Compound  Symmetry  Theory  Net moment [μB per atom]
Li2BaSi2O6  #4  r²SCAN  0.00